Computed values

Formula  Space group  System  Method  Remark  Result
Al-terminated RuAl(100) with 16.1 H per nm² preadsorbed plus a further adsorbed H atom  -  supercell area of 1.61 nm²  rev-vdW-DF2  the layer rearranges into a higher form than its reference, and a lower one may exist  shortest bond from adsorbate H to surface Ru 1.67 Å
reaction Ir(MeCp)(chd)* → Ir(cyclo[C(CH2)CHCHCHCH])(chd)* + H* on Ir(100)  -  chd: 1,3-cyclohexadiene  optB88-vdW//rev-vdW-DF2  the same calculation in rev-vdW-DF2 missed its lab check  energy of the transition state relative to the gas-phase reactant -3.67 eV
amorphous In-Ga oxide (In:Ga = 1:5)  -  O atom (bonded to 3 Ga; 2.58 Å from the defect) at an O vacancy holding one H (charge +1; as H on metal; the missing O was bonded to 4 Ga; nearest metals Ga at 1.9 Å, Ga at 2.1 Å, Ga at 2.5 Å, Ga at 2.7 Å and Ga at 3.0 Å)  r2SCAN meta-GGA  such values missed their lab check; a learned potential made the glass; the structure isn't a minimum in HSE06; includes a lasting rearrangement of the glass  quadrupole coupling C_Q of ¹⁷O 6.09 MHz; field-gradient asymmetry η 0.20
α-cristobalite SiO2(101) with 4.9 single silanols per nm²  -  reaction O-AlMe(OiPr)* + N2H4 → O-Al(OiPr)(NHNH2)* + CH4 (co-reactant's ligand exchange; following O-H* + AlMe2(OiPr) → O-AlMe(OiPr)* + CH4; the grafted Al is bonded to one O and one OH of the surface), 1.63 nm² cell  r²SCAN+rVV10  -  highest occupied level of the slab (before the step, relative to vacuum) -6.75 eV; lowest unoccupied level of the slab (before the step, relative to vacuum) -1.47 eV; change in the cell's outward dipole (at the transition state, from the surface before the step) 0.71 e Å
the gas-phase ligand exchange Ti(CH3)Cl3 + SiCl4 → TiCl4 + SiCl3CH3  -  -  CCSD(T)//ωB97X-D3(BJ)  not checked against measurements  reaction enthalpy at 298 K -87.3 kJ/mol
gaseous Co(iPr-amd)2  -  name: bis(N,N'-diisopropylacetamidinato)cobalt  PBE0-D3(BJ)//ωB97X-D3(BJ)  not checked against measurements; the double hybrid and the other functionals disagree; the ion is at best metastable  adiabatic electron affinity -0.21 eV; anion vertical detachment energy 0.45 eV
first transition state for Sn–O bond cleavage in Sn(OH)3-OSn(OH)3 (SnO2 cluster model) by H3PO4 in water  -  1 further explicit water, etchant at 1 mol/L, a path on which the metal first binds the new group; at this point: Sn-O forms  B3LYP-D4/C-PCM  -  Sn-O distance (bond to the leaving group) 1.953 Å; magnitude of the imaginary frequency 59 cm-1; Sn-O distance (forming bond) 2.977 Å; angle between the forming bond and the bond to the leaving group 87 degrees
reaction Al(CH3)2Cl* → Al(CH3)2* + Cl* on Al-terminated γ-TiAl(110) precovered with 6.6 I per nm²  -  supercell area of 1.37 nm²  harmonic transition-state theory on optB88-vdW//rev-vdW-DF2  the same calculation in rev-vdW-DF2 missed its lab check on clean surfaces' barriers; the surface itself rearranges; the layer rearranges into a higher form than its reference, and a lower one may exist; may include a further rebuilding of the surface; any barrier to entering the layer is left out; may be too fast, as any rise to the separated fragments isn't counted  log10 of the reaction probability per collision from the gas (300 °C, if the layer doesn't block it) -3.6
hydroxylated monoclinic ZrO2(-111) surface (4.5 bridging OH/nm²)  -  Zr atom (in C3H9NOZr; bonded to N and O, and to 3 O of the surface) of the adsorbed product of the step (O)2Zr(NEtMe)2* + H2O → (O)2Zr(NEtMe)(OH)* + HNEtMe (earlier: Zr(NEtMe)4 binds at O-H and loses NEtMe as HNEtMe, then the grafted group loses NEtMe as HNEtMe to another O-H), areal coverage of 0.75 per square nanometer  HSE06 ΔSCF on r²SCAN+rVV10 geometries  its lab check passed, but had no case like this; its calibration, in a metal, may not carry over; the product may have lower forms; less sure for a transition metal in a compound  core-level Zr 3d5/2 binding energy (from the vacuum level of the adsorbate-free surface, calibrated to one measured line) 185.39 eV
solid Cr(C7H9O2)3 (C7H9O2 has SMILES CC(=O)C1=C([O-])CCC1)  -  molecular crystal, space group P21/c, Z = 4 in the primitive cell, hypothetical structure based on the Al analogue  r²SCAN-D4//rev-vdW-DF2  the same calculation in rev-vdW-DF2 missed its lab check on differences between like compounds  static sublimation energy (no vibrations) 175.1 kJ/mol; sublimation enthalpy at 298 K (estimated as the static energy minus 2RT) 170.2 kJ/mol; D4 dispersion part of the static sublimation energy 107.3 kJ/mol
bare monoclinic HfO2(-111)  -  one impact of a neutral 25 eV He atom, incident along the normal, on a line that passes 0.80 Å from O 1.2 Å below the top and 1.59 Å from Hf 1.2 Å below the top, slab at 0 K, depths below the host's highest atom, negative above it  r²SCAN molecular dynamics  the total energy wasn't well conserved; one trajectory, not a mean  gain in potential energy (at 13.1 fs) 4.00 eV; gain in potential energy (at 15.2 fs) 3.26 eV; gain in potential energy (at 26 fs) 16.11 eV; gain in potential energy (at 41.7 fs) 10.77 eV; gain in potential energy (at 85.3 fs) 14.14 eV; gain in potential energy (at 179.6 fs) 12.64 eV
zinc(II) oxide  -  Rh_Zn, charge 0, spin 3/2, about C3v symmetry, nucleus: Zn with 4 O at 1.96 to 1.98 Å, 3.27 Å from the atom with the most spin, mean of 6 alike  r²SCAN on HSE06 geometries  -  quadrupole coupling eQVzz/h of ⁶⁷Zn -2.74 MHz; net spin on the atom (in its Voronoi cell) 0.007 electrons
subsurface Cl interstitial at the Si-terminated NbSi2(10-12) surface  -  1.0 Cl/nm², most stable site at a depth of 2.15–4.3 Å  rev-vdW-DF2  metastable, as a structure with a displaced host atom lies over 1 eV lower  largest displacement of a host atom 0.87 Å; strain energy of the host lattice 3.94 eV
Si3H8(ads) → SiH3SiHSiH3(ads) + H(ads) on WSi2(112) (tetragonal, Si termination, F precoverage 14.5 nm⁻²)  -  supercell area of 1.24 nm²  rev-vdW-DF2  this method missed its lab check on clean surfaces' barriers; the surface itself rearranges; the layer rearranges into a lower form than its reference; the layer has a lower arrangement that the search missed; counts from the reactant's rearranged layer; the top may be too high, as its layer is in a higher form than the reactant's; may include a further rebuilding of the surface  activation barrier from the adsorbed reactant 0.71 eV
gas-phase reaction TaCl4(NMe2) → TaHCl4 + MeN=CH2  -  -  transition-state theory on r²SCAN-D4//PBE0-D3(BJ)  not checked against measurements; the saddle lies below the separated products  log10 of the high-pressure rate constant in s⁻¹ (400 °C) -1.1
InAl7N8  Cm, #8  Sc_In, atomically ordered alloy, each species in equilibrium with its pure elemental phase  r²SCAN with HSE06 band edges  not checked against measurements  formation energy with Fermi level in mid gap -3.52 eV; most stable charge with Fermi level in mid gap 0.00 e
a Ga dangling bond (backed by three N) near the interface of SiO2 on GaN(1-100)  -  0.7 Å into the GaN from interface 2, total charge 0, reaction: Ga• + H2O → Ga-OH + H  LC-ωPBE  one path at one site in one model; the end was held apart, and is no minimum; not checked against measurements  energy of the final state relative to the neutral dangling bond alone and H2O in the gas 1.45 eV
initially bare tetragonal SrTiO3(001), TiO2-ended, after adsorbing 9.9 HF per nm²  -  removal of one surface atom as SrF2(g), 1.21 nm² cell  RPBE//r²SCAN+rVV10  not checked against measurements; a rebuilt layer, which a real surface needn't reach; an upper bound  removal energy (at the easiest site found, with any ligands taken from the surface) 3.53 eV
tetragonal polymorph of Hf0.5Zr0.5O2 (P42/nmc) with 3.12% of its cation sites taken by Sr and 6.25% by Ta  -  fully relaxed Zr15Hf14Ta2SrO64 supercell, one special quasi-random structure  r²SCAN+rVV10  not checked against measurements; the tetragonal cell is distorted, and is tetragonal only on average  mean optical permittivity 4.95
Mo(HBr)(NH)Br3* → Mo(NH)Br3* + HBr* on the Mo/N-terminated β-Mo2N(001) surface  -  -  optB88-vdW//rev-vdW-DF2  the same calculation in rev-vdW-DF2 missed its lab check  activation barrier from the adsorbed reactant 0.80 eV
p(2×2)-reconstructed Si(100) (initially bare, buckled dimers) after an uptake of 13.5 F atoms nm⁻²  -  one impact of a neutral 25 eV Ne atom, 0° incidence, line of flight 0.72 Å from F located 1.0 Å above the top and 1.81 Å from Si located 0.2 Å under the top, surface temperature 0 K  RPBE on r²SCAN geometries  not checked against measurements; one trajectory, not a mean; too near zero to tell its sign  lasting energy change (of the relaxed slab and whatever left it, at rest, over the untouched slab and the free projectile) -0.22 eV
aqueous complexation of [Cu(H2O)6]²⁺ by C6H15NO3 yielding [Cu(C6H15NO3)(H2O)]²⁺ + 5 H2O  -  ligand, in any protonation state: triethanolamine  LC-ωPBE-D3(BJ)/SMD//B3LYP-D4 with no outer waters  the same calculation in ωB97M-V/SMD missed its lab check; the method's mean absolute error on like measurements is 10.4 log units; a structure keeps a stray imaginary mode  log10 of the binding constant at 25 °C 18.8
aqueous oxidation of the Si-Si bond of SiH2-SiH2 in the ring SiH2(SiH2)5 (a cluster model of amorphous silicon) by H2O2  -  with 3 extra water molecules treated explicitly, 1 mol L⁻¹ etchant, oxidation via a multistep mechanism  r²SCAN-D4/SMD//B3LYP-D4  this method missed its lab check  Gibbs energy barrier at 25 °C (largest rise from the reactants or any minimum reached first) 89.5 kJ/mol; log10 of the Eyring rate per bond in s⁻¹ (25 °C, 1 mol/L of etchant) -2.9
the reaction Al(CH3)2Cl* → Al(CH3)Cl* + CH3* on Al/Co-terminated CoAl(110) precovered with 6.6 CO per nm²  -  0.91 nm² cell  harmonic transition-state theory on optB88-vdW//rev-vdW-DF2  the same calculation in rev-vdW-DF2 missed its lab check on clean surfaces' barriers; the saddle has no imaginary mode on a rigid slab; the layer rearranges into a higher form than its reference, and a lower one may exist; may be too fast, as any rise to the separated fragments isn't counted  log10 of the forward rate constant in s⁻¹ (200 °C) 6.9; log10 of the forward rate constant in s⁻¹ (300 °C) 7.7; log10 of the forward rate constant in s⁻¹ (400 °C) 8.2; log10 of the reaction probability per collision from the gas (300 °C, if the layer doesn't block it) -0.9
Ga2O3 in the amorphous state  -  O atom (of a hydroxyl; neighbours Ga at 1.96 Å (which has 5 O), Ga at 2.05 Å (6 O), Ga at 2.14 Å (5 O); H at 0.992 Å; 0.99 Å from the defect) at interstitial H (charge +1; as a hydroxyl; nearest metals Ga at 2.4 Å, Ga at 2.4 Å, Ga at 2.5 Å, Ga at 2.5 Å and Ga at 2.6 Å), broadening = 1 eV, energy calibrated to expt. ZnO peak  r²SCAN with a full core hole  not checked against measurements; a learned potential made the glass  peak cross-section of the O K-edge absorption (1st of 3 peaks) 1.29 Mb; peak cross-section of the O K-edge absorption (2nd of 3 peaks) 1.10 Mb; peak cross-section of the O K-edge absorption (3rd of 3 peaks) 0.54 Mb
α-Al2O3  R-3c  Zn on Al's site next to Zn on Al's site, charge 0, spin 1, about Ci symmetry, nucleus: O with 3 Al at 1.83 to 1.94 Å and 1 Zn at 1.91 Å, 3.01 Å from the atom with the most spin, mean of 2 alike  HSE06 hybrid DFT  HSE06, which gave the structure, may spread the hole too far  isotropic ¹⁷O hyperfine coupling a -3.63 MHz; axial ¹⁷O hyperfine coupling b (A∥ = a + 2b) -3.74 MHz; quadrupole coupling eQVzz/h of ¹⁷O 2.40 MHz; field-gradient asymmetry η 0.53; net spin on the atom (in its Voronoi cell) 0.041 electrons; net s spin on the atom (in its PAW sphere) 0.001 electrons
third transition state for cleavage of the Sc–N bond in the ScN cluster model Sc(OH)F(H2O)-NHSc(OH)2(H2O) by HF2⁻ in aqueous solution  -  3 further explicit waters, etchant at 1 mol/L, a path on which the metal first binds the new group; at this point: Sc-N breaks and H transfer  B3LYP-D4/C-PCM  -  Sc-N distance (bond to the leaving group) 2.538 Å; magnitude of the imaginary frequency 1060 cm-1
amorphous In-Zn-O with In:Zn = 1:5  -  O atom (bonded to 2 In and 1 Zn; 3.03 Å from the defect) at an O vacancy (charge 0; the missing O was bonded to 2 In and 2 Zn; nearest metals In at 1.2 Å, Zn at 2.0 Å, In at 2.5 Å, Zn at 2.7 Å and Zn at 3.6 Å)  HSE06 on r²SCAN geometries  such values missed their lab check; a learned potential made the glass  quadrupole coupling C_Q of ¹⁷O 4.64 MHz
CuAu-I ordered InGaAs2  P-4m2  Sc on Ga's site, an ordered alloy, in its lowest form at each charge  DD-r²SCAN  not checked against measurements  relaxation volume (charge 0) 11.6 Å³; slope of the formation energy with tensile biaxial strain in the (001) plane (charge 0) -76 meV/%; slope of the formation energy with tensile strain under uniaxial stress along [100] of the tetragonal cell (charge 0) -38 meV/%
the reaction AlH(CH3)2* → AlH(CH3)* + CH3* on Al/Ir-terminated IrAl(110) precovered with 9.8 F per nm²  -  1.02 nm² cell  harmonic transition-state theory on r²SCAN+rVV10//rev-vdW-DF2  the same calculation in rev-vdW-DF2 missed its lab check on clean surfaces' barriers; the layer has a lower arrangement that the search missed; the saddle has no imaginary mode on a rigid slab; the surface itself rearranges; the layer rearranges into a higher form than its reference, and a lower one may exist; the search may have missed a lower arrangement of the layer; may include a further rebuilding of the surface  log10 of the reaction probability per collision from the gas (300 °C, if the layer doesn't block it) 0.0
one Si atom on free-standing graphene with a V_6 pore whose 6 edge carbons are each capped by one F  -  at the maximum of the minimum-energy path through the sheet  r²SCAN+rVV10  -  deformation energy of the sheet 3.08 eV; net spin moment 0.00 μB
hafnon (hafnium orthosilicate)  -  La_Hf–La_Hf, charge 0, spin 1, about C1 symmetry, nucleus: O with 1 Si at 1.65 Å and 1 Hf at 2.09 Å, with the most spin  DD-PBE0 on HSE06 geometries  the defect's images may have set the spin's place  isotropic ¹⁷O hyperfine coupling a -28.1 MHz; axial ¹⁷O hyperfine coupling b (A∥ = a + 2b) -47.2 MHz; quadrupole coupling eQVzz/h of ¹⁷O -9.66 MHz; net spin on the atom (in its Voronoi cell) 0.576 electrons